Computed values

single gas-phase pair of neutral He and Fe atoms, lowest electronic state found, classical scattering by the repulsive part of the potential, by centre-of-mass energy by scalar-relativistic ωB97M-V (remark: not checked against measurements) -> transport cross section at 100 eV 1.14 Å², transport cross section at 300 eV 0.553 Å², transport cross section at 1000 eV 0.221 Å², transport cross section at 3000 eV 0.0760 Å²
an isolated pair of neutral Au atoms, lowest electronic state found, classical scattering by the repulsive part of the potential, by centre-of-mass energy by scalar-relativistic LDA (remark: not checked against measurements) -> transport cross section at 100 eV 5.88 Å², transport cross section at 300 eV 3.94 Å², transport cross section at 1000 eV 2.33 Å², transport cross section at 3000 eV 1.36 Å²
single gas-phase pair of neutral Zn and Cd atoms, lowest electronic state found, classical scattering by the repulsive part of the potential, by centre-of-mass energy by scalar-relativistic PBE0 (remark: not checked against measurements) -> transport cross section at 100 eV 4.45 Å², transport cross section at 300 eV 2.82 Å², transport cross section at 1000 eV 1.51 Å², transport cross section at 3000 eV 0.808 Å²
single gas-phase pair of neutral Li and Br atoms, lowest electronic state found, classical scattering by the repulsive part of the potential, by centre-of-mass energy by scalar-relativistic MP2 (remark: not checked against measurements; less sure, as one determinant describes the pair poorly) -> transport cross section at 3000 eV 0.138 Å²
single gas-phase pair of neutral Tc and In atoms, lowest electronic state found, classical scattering by the repulsive part of the potential, by centre-of-mass energy by scalar-relativistic PBE0 (remark: not checked against measurements) -> transport cross section at 100 eV 5.22 Å², transport cross section at 300 eV 3.29 Å², transport cross section at 1000 eV 1.85 Å², transport cross section at 3000 eV 1.02 Å²
system of two uncharged Cl atoms in free space, lowest electronic state found, classical scattering by the repulsive part of the potential, by centre-of-mass energy by scalar-relativistic LDA (remark: not checked against measurements) -> transport cross section at 100 eV 3.25 Å², transport cross section at 300 eV 1.90 Å², transport cross section at 1000 eV 0.823 Å², transport cross section at 3000 eV 0.355 Å²
single gas-phase pair of neutral Cl and Zn atoms, lowest electronic state found, classical scattering by the repulsive part of the potential, by centre-of-mass energy by scalar-relativistic ωB97M-V (remark: not checked against measurements) -> transport cross section at 100 eV 3.20 Å², transport cross section at 300 eV 1.87 Å², transport cross section at 1000 eV 0.986 Å², transport cross section at 3000 eV 0.471 Å²
single gas-phase pair of neutral Cl and Ba atoms, lowest electronic state found, classical scattering by the repulsive part of the potential, by centre-of-mass energy by scalar-relativistic ωB97M-V (remark: not checked against measurements) -> transport cross section at 100 eV 4.94 Å², transport cross section at 300 eV 2.91 Å², transport cross section at 1000 eV 1.41 Å², transport cross section at 3000 eV 0.681 Å²
single gas-phase pair of neutral K and Mo atoms, lowest electronic state found, classical scattering by the repulsive part of the potential, by centre-of-mass energy by scalar-relativistic ωB97M-V (remark: not checked against measurements) -> transport cross section at 100 eV 4.09 Å², transport cross section at 300 eV 2.46 Å², transport cross section at 1000 eV 1.28 Å², transport cross section at 3000 eV 0.622 Å²
single gas-phase pair of neutral S and Nb atoms, lowest electronic state found, classical scattering by the repulsive part of the potential, by centre-of-mass energy by scalar-relativistic Hartree-Fock (remark: not checked against measurements) -> transport cross section at 100 eV 3.99 Å², transport cross section at 300 eV 2.40 Å², transport cross section at 1000 eV 1.18 Å², transport cross section at 3000 eV 0.563 Å²
single gas-phase pair of neutral Ru and Ba atoms, lowest electronic state found, classical scattering by the repulsive part of the potential, by centre-of-mass energy by scalar-relativistic MP2 (remark: not checked against measurements; far from CCSD(T), as second order isn't enough) -> transport cross section at 100 eV 5.15 Å², transport cross section at 300 eV 3.48 Å²
single gas-phase pair of neutral Rb and Bi atoms, lowest electronic state found, classical scattering by the repulsive part of the potential, by centre-of-mass energy by scalar-relativistic LDA (remark: not checked against measurements) -> transport cross section at 100 eV 5.80 Å², transport cross section at 300 eV 3.63 Å², transport cross section at 1000 eV 2.04 Å², transport cross section at 3000 eV 1.11 Å²